Computed values

Compound  Space group  Case  Theory  Remark  Result
solid-to-gas transition 2 WSF4 → W2F8S2  -  chain structure, space group Pca21, 8 formula units per primitive cell  rev-vdW-DF2  this method missed its lab check on differences between like compounds; probably too high, as the crystal has no thermal expansion or disorder  sublimation entropy ΔS_sub at 298 K and 1 bar 193 J/(mol K)
isolated slab with 8 metal-atom layers built from bulk ferroelectric Pca21 Hf0.5Zr0.5O2 in the (101) orientation  -  polar c axis, alternating Hf/Zr planes, 1 × (O → 2 F) per 37 Å² surface cell on each side  r²SCAN+rVV10  not checked against measurements; it may have no barrier to the lower form; only metastable  cation interlayer distance d_1,2, counted from the positive polar face 1.531 Å; cation interlayer distance d_2,3, counted from the positive polar face 1.929 Å; cation interlayer distance d_3,4, counted from the positive polar face 1.794 Å; cation interlayer distance d_4,5, counted from the positive polar face 1.860 Å; cation interlayer distance d_5,6, counted from the positive polar face 1.818 Å; cation interlayer distance d_6,7, counted from the positive polar face 1.923 Å
the gas-phase dissociative electron attachment e⁻ + GeF2(NH2)2 → GeF2(NH2)⁻ + NH2  -  -  PBE0-D3(BJ)//ωB97X-D3(BJ)  not checked against measurements  minimum energy thermochemically required for the reaction at 0 K 0.99 eV
Co substituting for Si at the Σ11 (113)[1-10] symmetric tilt grain boundary in fluorite CoSi2  -  1.07 solute atoms per nm²  PBEsol  not checked against measurements  lowest segregation energy relative to the same kind of site in bulk CoSi2 (negative if bound) -1.23 eV
H-terminated Si(001)-(2×1) under −1.5% biaxial strain  -  reaction Si2H6(g) + H* → SiH3* + SiH4(g) (exchange with a surface group; the molecule's Si atom gives one of its own H atoms to the leaving group, and takes the surface's) at a surface Si atom, 2.29 nm² simulation cell  r²SCAN+rVV10  -  lower bound on the imaginary frequency of the transition state 56 cm^-1
neutral Tc atom interacting with a neutral Hf atom in vacuum  -  lowest-energy electronic state found  scalar-relativistic r²SCAN  -  energy of the second-lowest electron configuration found relative to the lowest at r = 0.8 Å 0.77 eV; energy of the second-lowest electron configuration found relative to the lowest at r = 1.8 Å 0.18 eV; energy of the second-lowest electron configuration found relative to the lowest at r = 2 Å 0.92 eV
reactant complex (RC) for the ligand-exchange reaction Ga(CH3)3 + Al(CH3)2Cl → Ga(CH3)2Cl + Al(CH3)3 in the gas phase  -  multiplicity = 1  PW6B95-D3(BJ)//ωB97X-D3(BJ)  not checked against measurements  ΔH(298 K) relative to separated reactants -61.5 kJ/mol
low-density non-crystalline InGaZnO4 (mass density 5.24 g/cm³)  -  O atom (neighbours Ga at 1.80 Å (which has 3 O), Zn at 1.93 Å (4 O), Zn at 1.95 Å (4 O); 2.88 Å from the defect) at an O vacancy holding two H (charge 0; as two H on metals; the missing O was bonded to 2 Ga and 1 Zn; nearest metals Ga at 1.7 Å, Ga at 1.9 Å, Zn at 3.4 Å, In at 3.9 Å and Ga at 4.1 Å)  LAK on r²SCAN geometries  such values missed their lab check; a learned potential made the glass  ¹⁷O quadrupole coupling C_Q (eQV_zz/h) -4.64 MHz; quadrupolar asymmetry 0.81
slab model of the tetragonal ZrO2 (001) surface (P42/nmc, free-standing, 2 cation layers)  -  3.6 x 3.6 x 5.2 Å reference cell for hkl, uncovered surfaces  one-shot HSE06 on r²SCAN+rVV10 orbitals and geometries  not checked against measurements; the k-mesh can miss a band edge  average ionization potential of the two surfaces 8.39 eV; electron affinity E_vac − E_C (avg. of both sides) 3.00 eV; theoretical E_gap (counting any surface states) 5.4 eV
NbCl5 (niobium chloride)  C2/m  -  r²SCAN+rVV10//rev-vdW-DF2  not checked against measurements; has imaginary modes  G_f at 200 °C vs. solid Nb and Cl2 gas at 1 bar (harmonic) -1.253 eV/atom; G_f at 300 °C vs. solid Nb and Cl2 gas at 1 bar (harmonic) -1.191 eV/atom; G_f at 400 °C vs. solid Nb and Cl2 gas at 1 bar (harmonic) -1.129 eV/atom
Ir(111) slab with a p(2×2) array of O adatoms in threefold fcc positions (¼ monolayer)  -  C atom (in CH3Zn; bonded to 3 H and Zn) of reacted ZnMe2 (split into CH3Zn (on Ir) and CH3 (on Ir)), coverage = 0.98/nm2  r²SCAN+rVV10  other products may be lower  bond distance R(C–H) 1.09 Å; bond distance R(C–Zn) 1.93 Å; height h above the top non-H atom of the adsorbate-free slab 2.9 Å
the reaction NbBr5* + SiCl3* → NbBr4* + SiBrCl3* on Si-terminated NbSi2(10-12)  -  -  optB88-vdW//rev-vdW-DF2  this method puts whole depositions too far uphill  reaction energy E_rxn, non-interacting separate adsorbates 0.28 eV